With r2SCAN meta-GGA, we obtain for Y4AlZn5 (Amm2) a density ρ of 5.462 g/cm^3, a nearest-neighbor distance averaged over all atoms of 2.756 Å, a lattice parameter a of 4.421 Å, a lattice parameter b of 3.655 Å, a lattice parameter c of 26.70 Å and an Al–neighbour distance averaged over the 2 closest atoms of 2.540 Å.
With r2SCAN meta-GGA, we obtain for Ca₆Cu₆As₃PSb₂ (P6̄, hexagonal) a density ρ of 5.278 g/cm^3, a nearest-neighbor distance averaged over all atoms of 2.730 Å, a lattice parameter a of 6.906 Å, a lattice parameter c of 8.540 Å, an As–neighbour distance averaged over the 9 closest atoms of 2.857 Å and a P–neighbour distance averaged over the 9 closest atoms of 2.794 Å.
With r2SCAN meta-GGA, we obtain for ordered Zr₂Se₀.₂₅S₀.₇₅ (Imm2, orthorhombic) a density ρ of 6.016 g/cm^3, a nearest-neighbor distance averaged over all atoms of 2.674 Å, a lattice parameter a of 3.461 Å, a lattice parameter b of 24.04 Å, a lattice parameter c of 6.004 Å and a S–neighbour distance averaged over the 6 closest atoms of 2.668 Å.
With DFT (PBEsol), we obtain for MgCd₂Sc₃Ta₃ (Fmm2, orthorhombic) a density ρ of 8.687 g/cm^3, a nearest-neighbor distance averaged over all atoms of 2.894 Å, a lattice parameter a of 4.072 Å, a lattice parameter b of 12.36 Å, a lattice parameter c of 14.08 Å and a Mg–neighbour distance averaged over the 12 closest atoms of 3.086 Å.